Computed values

Within PET-OMat-S (machine-learned potential), Ta$_5$Rh$_4$Pt (space group P4/mmm) is found to have a heat of formation of -0.50 eV/atom. KLi$_2$As (space group Pmmn) was studied in hybrid DFT (HSE06), where its heat of formation equals -0.68 eV/atom. Within DFT (PBEsol), TiNb$_3$Si$_2$ (space group Fmm2) is found to have a heat of formation of -0.67 eV/atom. Within DFT-LDA, Ca$_3$Zn (space group Pnma) (remark: doubtful: it includes the strain energy of another functional's geometry) is found to have a heat of formation of -0.02 eV/atom.